Simulation summary

KAgRuF6 (P312) / SOGGA / maximum site-projected spin moment: 1.493 μB